At the optB88-vdW//r2SCAN+rVV10 level, the reaction [C4H10N]* + Mo(CO)6 → [C4H10N]Mo(CO)5* + CO at a full inhibitor layer of butylamine (bound by BuNH2 → C4H10N* + ½ H2; 5.6 per nm²), less one molecule per cell, on clean TiN (100) facet (A = 1.78 nm² per cell) (remark: not checked against measurements; from a constrained structure, not a true saddle) shows a transition-state energy referenced to the reactants at infinite separation of 1.26 eV and a reaction barrier from the adsorbed state of 1.73 eV. According to transition-state theory on r2SCAN+rVV10, the reaction O-H* + HfCl4 → O-HfCl3* + HCl at a full inhibitor layer of aniline (bound by aniline + NH2* → C6H6N* + NH3; 3.8 per nm²), less one molecule per cell, on aminated monoclinic HfO2(001), with 3.8 bridging NH2 and 3.8 bridging OH per nm² (1.06 nm² cell, gas at 10 Pa) (remark: not checked against measurements; from a constrained structure, not a true saddle; the products lie above the transition state; the slab has a lower form; with estimated vibrations) has an Arrhenius activation energy Ea with the adsorbed state as initial state, T = 250 °C of 1.09 eV, a log₁₀ of the Arrhenius prefactor for the surface reaction starting from the adsorbed state, in s⁻¹, at 250 °C of 13.6, a log10 of the forward rate constant from the adsorbed state (s⁻¹) at 250 °C of 3.1 and a log10 of the fraction of impinging molecules that react at 250 °C of 0.0. According to transition-state theory on optB88-vdW//r2SCAN+rVV10, H2O adsorbed on a full inhibitor layer of N,N-dimethylaniline (bound by PhNMe2 → C8H10N* + ½ H2; 1.9 per nm²) on clean Ru(0001) surface (A = 1.57 nm² per cell) (remark: r2SCAN+rVV10 missed its lab check on layers' densities and losses) has an Ea(molecular desorption, 250 °C) in the Arrhenius rate law of 0.33 eV, a log10 of the rate coefficient for molecular desorption in s⁻¹ at 150 °C of 10.6, a log10 of the rate coefficient for molecular desorption in s⁻¹ at 250 °C of 11.4, a log10 of the rate coefficient for molecular desorption in s⁻¹ at 350 °C of 11.9 and a log10 of the rate coefficient for molecular desorption in s⁻¹ at 450 °C of 12.2. According to r2SCAN+rVV10, the reaction O-H* + RuCpEt(CO)2 → O-Ru(C5H5)(CO)2* + C2H6 (RuCpEt(CO)2 = dicarbonyl(cyclopentadienyl)(ethyl)ruthenium) at a full inhibitor layer of bis(dimethylamino)dimethylsilane (bound by SiMe2(NMe2)2 + H* → SiC4H12N* + C2H7N; 2.1 per nm²), less one molecule per cell, on amorphous SiO2 with 4.1 OH/nm² (A = 1.45 nm² per cell) (remark: one patch of a glass that a learned potential made; the reference layer relaxed to a lower form; the slab has a lower form) has a qB(reacting O, TS) from Bader charge analysis of -1.54 e, a qB(reacting H, TS) from Bader charge analysis of 0.36 e, a qB(reacting Ru, TS) from Bader charge analysis of 0.93 e and a qB(reacting C, TS) from Bader charge analysis of -0.27 e. According to RPBE//r2SCAN+rVV10, the reaction Co(iPr-amd)2 → C16H33CoN4* + H* (by C-H scission; Co(iPr-amd)2 = bis(N,N'-diisopropylacetamidinato)cobalt) on clean Cu(111) surface (A = 1.48 nm² per cell) (remark: not checked against measurements) has a reaction energy from the separated reactants to the adsorbed products of 2.21 eV. According to transition-state theory on optB88-vdW//r2SCAN+rVV10, the reaction Mo(C6H6)2 → C12H11Mo* + H* (by C-H scission) at a full inhibitor layer of butanethiol (bound by BuSH → C4H9S* + ½ H2; 6.1 per nm²), less one molecule per cell, on bare W(110) (1.48 nm² cell, gas at 10 Pa) (remark: not checked against measurements; from a constrained structure, not a true saddle; the inhibitors move aside, over an unknown barrier; the reference layer relaxed to a lower form; the top may be a constrained point on the way into the layer; with estimated vibrations) has a log10 of the forward rate constant from the adsorbed state (s⁻¹) at 250 °C of -6.1 and a log10 of the reverse rate constant in s⁻¹ at 250 °C of 8.3.